With r²SCAN, we obtain for a sheet of Al2SeS an electron affinity of 3.8 eV. With DFT-LDA, we obtain for a 2D form of SnS (tin monosulfide) an electron affinity of 3.4 eV.